DFT results

Hg3S2Te (P6_3mc, hexagonal) by SevenNet-0 (machine-learned potential) (remark: without LO-TO splitting) -> highest zone-center phonon frequency 248 cm⁻¹